{"formula": "a shorted capacitor of polar (Pca21) HfO2 (111) between Ru(0001) electrodes", "case": "6 cation planes thick, hcp Ru strained to fit the film, abrupt single-domain model, polarization counted from cubic fluorite, with 1/2 O removed for each outermost cation at its top interface, polarized toward the top interface", "xc": "RPBE on r²SCAN+rVV10 geometries", "remark": "not checked against measurements", "top-interface n-type SBH change from its stoichiometric value [eV]": -0.44}
{"formula": "solid Hf(C12H28N2Si2)2 (C12H28N2Si2 has SMILES C[Si](C)(C)[N-]C1CCCCC1[N-][Si](C)(C)C)", "case": "molecular crystal (space group P31, 3 formula units/primitive cell), hypothetical packing transplanted from the Zr analogue", "xc": "rev-vdW-DF2", "mean distance between bonded hafnium and nitrogen atoms [angstrom]": 2.050, "shortest nonbonded H...H distance between molecules [angstrom]": 2.07, "closest intermolecular C···H contact [angstrom]": 2.86, "shortest nonbonded C...C distance between molecules [angstrom]": 3.64}
{"formula": "a shorted capacitor of wurtzite Ga0.67Sc0.33N (0001) between N-ended HfN(111) electrodes", "case": "8 cation planes thick, ordered alloy with zigzag chains of the rarer cation, rock-salt HfN strained to fit the film, abrupt single-domain model", "xc": "r²SCAN+rVV10", "remark": "not checked against measurements; an electrode reconstructed", "normal component of the electric field within the film (negative if directed against the polarisation) [MV/cm]": -8.8}
{"formula": "B4 OZn", "case": "substitutional Au on the Zn site (Au(Zn)), minimum-energy configuration at every charge state", "xc": "DFT (r2SCAN)", "remark": "not checked against measurements", "min eig(Pij), elastic dipole tensor, q = -1, EF − E_VBM = 0 (positive for expansion) [eV]": 6.8, "intermediate principal value of the elastic dipole tensor (positive = expansive) for charge state -1, Fermi level at the VBM [eV]": 7.3, "largest eigenvalue of the defect force-dipole tensor at charge -1, with the Fermi level at the valence band edge (positive when the defect expands the lattice) [eV]": 8.4}
{"formula": "indium gallium oxide (amorphous, 1 In per 5 Ga)", "case": "In atom (bonded to 5 O at 2.11 to 2.20 Å), defect-free, melt-quenched sample 7", "xc": "HSE06 on r²SCAN geometries", "remark": "such values missed their lab check, which had only other elements; a learned potential made the glass", "C_Q(¹¹⁵In) [MHz]": 143}
{"formula": "Al(Me-amd)I2 adsorbed on Al/Ir-terminated IrAl(110)", "case": "Me-amd: N,N'-dimethylacetamidinate", "xc": "detailed balance with unit sticking on r²SCAN+rVV10//rev-vdW-DF2", "remark": "the same calculation in rev-vdW-DF2 missed its lab check on binding energies; an adsorbate has partly split; some starts fell apart, so it may be short-lived", "desorption rate constant at 400 °C, log10(k/s⁻¹)": -0.4}
{"formula": "B-Nb2O5", "sg": "C2/c", "case": "N on O's site, on the 8f site with 2 Nb neighbours at a mean 1.94 Å", "xc": "DD-RSH-CAM", "remark": "this charge state isn't settled", "r_min(N–O), charge state q = +7 [angstrom]": 1.18, "displacement of N from the lattice site in charge state +7 [angstrom]": 2.68, "r_min(N–O), charge state q = +5 [angstrom]": 1.18, "displacement of N from the lattice site in charge state +5 [angstrom]": 1.80, "r_min(N–Nb), charge state q = -1 [angstrom]": 1.76, "displacement of N from the lattice site in charge state -1 [angstrom]": 0.05}
{"formula": "TiN(001)/amorphous SiO2/TiN(001) with an excess of 1.7 O atoms nm⁻²", "case": "Si atom (bonded to 4 O at 1.58 to 1.69 Å; bonded to the added O; 2.8 Å into the amorphous SiO2 from the electrode's outer plane) at interstitial O (1.8 Å into the amorphous SiO2 from the electrode's outer plane) in a stack", "xc": "LAK ΔSCF on r²SCAN geometries", "remark": "atoms' shifts narrowly missed their lab check; one small model of the interface; the oxide's binding energies are probably too high", "Si 2p BE (vs. EF, calibrated to one measured line) [eV]": 103.31}
{"formula": "nitrogen on the oxygen site near the interface of a-Al2O3 on a-InGaZnO4", "case": "site in the amorphous Al2O3 film, 1.4 Å off interface 2, CN = 3 (Al)", "xc": "hybrid DFT (HSE06)", "remark": "one site in one model", "total spin magnetisation in charge state 0 [μ_B]": 1, "closest-neighbor bond length of the N atom, to Al, charge state 0 [angstrom]": 1.851, "atomic charge of N in the intrinsic atomic orbital basis, charge state 0 [e]": -0.77, "largest Hirshfeld-projected spin on any one atom, an N atom, charge state 0 [μ_B]": 0.75}
{"formula": "diamond cubic Si", "sg": "Fd-3m", "case": "Al on Si's site next to Sn on Si's site, net spin 1 μB at charge 0 and 0 μB at charge -1", "xc": "hybrid DFT (HSE06)", "remark": "the pair isn't bound at some charges; such values missed their lab check", "ħω_eff, charge state q = 0, along the 0/-1 configuration coordinate [meV]": 23, "reorganization energy in charge state -1, from the optimized geometry of charge state 0 [eV]": 0.15, "S (q = -1, from the q = 0 geometry)": 5.3, "ħω_eff, charge state q = -1, along the 0/-1 configuration coordinate [meV]": 28, "0 K emission peak width (FWHM) for capture of a CBM electron by the 0 charge state [eV]": 0.15}
{"formula": "In2O3 in the amorphous phase", "case": "O atom (bonded to 3 In; to 4 In without the defect; 3.47 Å from the defect) at interstitial H (charge +1; as a hydroxyl; nearest metals In at 2.6 Å, In at 2.7 Å, In at 3.1 Å, In at 3.3 Å and In at 3.4 Å)", "xc": "LAK on r²SCAN geometries", "remark": "such values missed their lab check; a learned potential made the glass; includes a lasting rearrangement of the glass", "¹⁷O C_Q [MHz]": 3.21}
{"formula": "Pd2Si", "sg": "P-62m", "case": "vacancy-mediated migration of Y, Pd sublattice, paired with V_Pd, rich limits at the elemental references or the onset of spontaneous vacancy formation, other compounds not considered", "xc": "PBEsol on r²SCAN geometries", "remark": "the same calculation in r2SCAN missed its lab check; diffusion in real samples may be far faster", "Ea for diffusion, equilibrium cv, Pd-rich [eV]": 2.91, "Ea for diffusion, equilibrium cv, Si-rich [eV]": 1.76}
{"formula": "Na atom dissolved interstitially in amorphous Ru72B28", "case": "largest-void insertion with ionic relaxation, mean of the per-site values", "xc": "PBEsol on r²SCAN geometries", "remark": "not checked against measurements; a learned potential made the glass; other atoms move most in some hops", "E_sol at the saddle point of the easiest hop, referenced to bulk Na [eV]": 4.72}
{"formula": "α-cristobalite SiO2(101) (Si-H density 4.9 nm⁻²)", "case": "C atom (in C2H5O2; bonded to H, 2 O and C) of reacted acetic acid (turned into C2H5O2 (with H from the slab, on Si)), surface coverage 0.61 nm⁻²", "xc": "r²SCAN on r²SCAN+rVV10 geometries", "remark": "other products may be lower", "net Bader charge of the carbon atom in the ground state [e]": 1.08, "QTAIM charge of C in the presence of the core hole, including the hole's charge [e]": -0.04, "increase in the adsorbate's Bader electron population with the core hole (an overestimate of the charge transfer)": 0.11}
{"formula": "TaN(001)/a-SiO2/TaN(001) stack with 4.0 excess O nm⁻² and an interstitial F", "case": "interface 1, 1.7 Å from the electrode's surface plane, 8.0×10¹³ /cm²", "xc": "hybrid DFT (HSE06)", "remark": "one site in one model", "electrons donated by the defect to the electrode (Bader)": -0.53, "QTAIM atomic charge of F [e]": -0.73}
{"formula": "monoclinic HfO2", "sg": "P2_1/c", "case": "Nb–C defect pair (Nb(Hf)–C(O)), minimum-energy configuration at every charge state", "xc": "DFT (r2SCAN)", "remark": "the supercell may bias an open shell's anisotropy; not checked against measurements", "dE_f/dε_∥ ((001) biaxial strain, tension positive, charge state -2, EF = E_VBM) [meV/%]": -109, "formation energy strain slope, uniaxial tension ∥ [100], q = -2, EF − E_VBM = 0 [meV/%]": -120}
{"formula": "the first transition state in the aqueous cleavage of the Si-O bond of Si(OH)3-OC(O)CH3 (a cluster model of deposited SiO2) by HF with H3O⁺", "case": "3 further explicit waters, etchant at 1 mol/L, its parts already together, associative path; at this point: Si-F forms and H transfer", "xc": "ωB97M-V/SMD//B3LYP-D4", "WBI of the Si–O bond to the leaving group": 0.58, "IAO charge on the central Si atom [e]": 1.93, "IAO atomic charge on the departing O atom [e]": -0.68, "Wiberg bond index of the forming Si–F bond": 0.18}
{"formula": "reaction Rh(acac)(cod)* → Rh(cyclo[CH2CH2CHCHCH2CHCHCH])(acac)* + H* on Rh(211) precovered with 5.6 CH3 per nm²", "case": "1.78 nm² cell, acac: acetylacetonate, cod: 1,5-cyclooctadiene", "xc": "harmonic transition-state theory on RPBE//rev-vdW-DF2", "remark": "may be too fast, as any rise to the separated fragments isn't counted; the reactant is unbound in this method, so this means little", "lg(k_fwd/s⁻¹) at 200 °C": -3.2, "lg(k_fwd/s⁻¹) at 300 °C": -0.5, "lg(k_fwd/s⁻¹) at 400 °C": 1.4}
{"formula": "bare Ge(100), with buckled dimers (p(2×2))", "case": "F atom (bonded to C; one of 3 alike) of intact adsorbed CF3COOH, coverage 0.78 per nm²", "xc": "PBEsol ΔSCF on r²SCAN+rVV10 geometries", "remark": "not checked against measurements", "F 1s XPS chemical shift referenced to the F atom bonded to C in the free CF3COOH molecule [eV]": -2.23}
{"formula": "Hf–N bond cleavage in HfF3-NHHf(OH)3 (a cluster model of an oxidized hafnium nitride surface) by HF2⁻ in aqueous solution", "case": "3 additional explicit water molecules, 1 M etchant, pathway in which the metal first binds the incoming group", "xc": "LC-ωPBE-D3(BJ)/SMD//B3LYP-D4", "remark": "this method missed its lab check; the change with temperature is unreliable; the metal has fewer neighbors than in many solids, so may react far more easily than its film; the metal may hold too few waters; ωB97M-V's barriers on metals are below measured ones; forms with a further bridge, which can be much lower, were left out", "log10 k (Eyring, per bond, k in s⁻¹, 80 °C, 1 M etchant)": 2.2}
{"formula": "0.25 ML O(fcc)/Ir(111)-(2×2)", "case": "surface Ir atom (bonded to 9 Ir, and to Br of the adsorbate; 1.2 Å below the adsorbate-free surface's top heavy atom) beside adsorbed atomic Br, surface coverage 0.98 nm⁻²", "xc": "r²SCAN on r²SCAN+rVV10 geometries", "net Bader charge of the iridium atom in the ground state [e]": 0.06, "QTAIM charge of Ir in the presence of the core hole, including the hole's charge [e]": -0.11}
{"formula": "clean Mo(110)", "case": "band of the symmetric C-H stretch of CH2 bonded to C and three Mo (one mode per cell) at the reacting site before the step Et* → CH2=CH2* + H* (earlier: Et is adsorbed alone), 1.1 nm² surface cell", "xc": "r²SCAN+rVV10", "average length of the bonds undergoing the stretching vibration [angstrom]": 1.126, "Cartesian harmonic force constant k coupling the two atoms along their bond [eV/Å²]": 22.2}
{"formula": "β-N4Si3", "case": "C–C defect pair (C(Si)–C(Si)), N↑ − N↓ equivalent to 1 μB at q = +1 and 0 μB at q = 0, higher-lying local minimum at q = +1", "xc": "HISS + one-dimensional multiphonon theory with HSE06 coupling", "remark": "the pair isn't bound at some charges; such values missed their lab check badly, and real capture can be far faster", "direct multiphonon hole capture cross-section at room temperature, charge state 0 [cm²]": 1.5e-14}
{"formula": "oxidative attack of H2SO5 on the Si–Ge bond of the SiH2(OH)–GeH3 cluster model of SiGe in water", "case": "extra explicit H2O: 3, etchant: 1 M and preassociated, oxidation: multistep", "xc": "r²SCAN-D4/SMD//B3LYP-D4", "remark": "this method missed its lab check; a lower path may exist; ωB97M-V's barriers for Ge and SiGe are far above those from measured etch rates", "Gibbs energy of activation at 25 °C taken as the largest increase from the reactants or any preceding minimum [kJ mol⁻¹]": 62.1, "log10 of the per-bond transition state theory rate in s⁻¹ at 25 °C with 1 M preformed etchant complex": 1.9}
{"formula": "wurtzite AlN co-doped with Zn (16.7% of cation sites) and Zr (16.7% of cation sites)", "case": "Al32Zn8Zr8N48 SQS (one configuration), (0001) film strained biaxially by +2%, homogeneous +P to -P or reverse switching through the layered hexagonal structure", "xc": "HSE06 on r²SCAN+rVV10 geometries", "remark": "not checked against measurements", "barrier height for polarization switching [meV per formula unit]": 200.2}
{"formula": "nitrided SiO2 on the polar faces of 4H-SiC", "case": "Si atom (bonded to 1 H at 1.74 Å and 4 C at 1.90 to 1.98 Å; bonded to the added H; 3.2 Å into the 4H-SiC from the interface at the Si face (0001) of 4H-SiC) at interstitial H (charge -1; 2.5 Å into the 4H-SiC from the interface at the Si face (0001) of 4H-SiC) in a stack", "xc": "r²SCAN ΔSCF on HSE06 geometries", "remark": "atoms' shifts narrowly missed their lab check; one small model of the interface; the frozen core made Si's shifts 12% too large in test molecules", "EB(Si 2p) − ⟨EB⟩(Si 2p inside defect-free 4H-SiC) [eV]": -0.46}
{"formula": "amorphous 3:2:1 indium-gallium-zinc oxide", "case": "Ga atom (bonded to 4 O at 1.82 to 1.87 Å) (the lower in coupling of 2 such), defect-free, melt-quenched sample 4", "xc": "HSE06 on r²SCAN geometries", "remark": "such values missed their lab check; a learned potential made the glass", "C_Q (e²qQ/h) of ⁷¹Ga [MHz]": -11.3}
{"formula": "SrZrO3 perovskite, 2 K_Sr + 1 V_O per 8 f.u.", "case": "most favorable arrangement found, cell and ions relaxed, space group Pm, pseudo-cubic axes with a ≤ b ≤ c, monodomain fixed-strain response at 0 K", "xc": "DFT (PBEsol)", "remark": "not checked against measurements; the cell is polar, so this may be a frozen ferroelectric's response", "dielectric constant along a between fields of ±1 MV/cm": 37.4, "induced polarization along the a axis at 1 MV/cm for the stiffer field polarity [μC cm⁻²]": 3.12, "energy storage density at 1 MV/cm along the a axis, in the stiffer sense [J/cm³]": 1.55, "ΔPa at E = 1 MV/cm (softer polarity) [μC cm⁻²]": 3.32, "dielectric energy density under 1 MV/cm applied in the more polarizable sense along a [J/cm³]": 1.69}
{"formula": "acidic Mo–N hydrolysis of MoO2(OH)-NHMoO2OH (oxidized Mo nitride surface cluster) with H3O⁺(aq)", "case": "3 more waters included explicitly, 1 mol dm⁻³ etchant, proceeds by hydrolysis", "xc": "ωB97M-V/SMD//B3LYP-D4", "remark": "this method missed its lab check; the change with temperature is unreliable; the metal has fewer neighbors than in many solids, so may react far more easily than its film; the metal may hold too few waters; ωB97M-V's barriers on metals are below measured ones; forms with a further bridge, which can be much lower, were left out", "Gibbs energy of activation at 80 °C taken as the largest increase from the reactants or any preceding minimum [kJ mol⁻¹]": 36.0, "log10 k (Eyring, per bond, k in s⁻¹, 80 °C, 1 M etchant)": 7.5, "Gibbs energy of activation at 160 °C taken as the largest increase from the reactants or any preceding minimum [kJ mol⁻¹]": 46.6, "log10 k (Eyring, per bond, k in s⁻¹, 160 °C, 1 M etchant)": 7.3}
{"formula": "gaseous SnOF", "case": "name: fluorooxotin", "xc": "binary-encounter-Bethe (BEB) theory on G0W0 levels//ωB97X-D3(BJ)", "remark": "not checked against measurements", "electron-impact ionization rate constant (Maxwellian EEDF, Te = 2 eV) [m³/s]": 1e-16, "electron-impact ionization rate constant (Maxwellian EEDF, Te = 3 eV) [m³/s]": 1e-15, "electron-impact ionization rate constant (Maxwellian EEDF, Te = 5 eV) [m³/s]": 7.3e-15, "electron-impact ionization rate constant (Maxwellian EEDF, Te = 10 eV) [m³/s]": 4e-14}
{"formula": "α-GaN", "case": "Be–B defect pair (Be(i)–B(Ga)), charge +2, Cs symmetry, local vibrational mode: the highest of 13, mainly a stretch of N-B", "xc": "DFT (r2SCAN)", "wave number within the harmonic approximation [cm-1]": 1122, "ω_harm (defect B: ¹¹B → ¹⁰B) [cm-1]": 1159, "harmonic wavenumber after ¹⁴N → ¹⁵N isotope substitution at an N site 1.46 Å from the defect B atom [cm-1]": 1114}
{"formula": "Cl/Au(100) with 3.0 Cl atoms nm⁻² adsorbed on the originally clean surface", "case": "removal of one surface atom as Au(g), 1.34 nm² supercell", "xc": "r²SCAN+rVV10", "remark": "not checked against measurements; an upper bound", "ΔE_rem (minimum over sites found, any ligands supplied by the surface) [eV]": 4.24}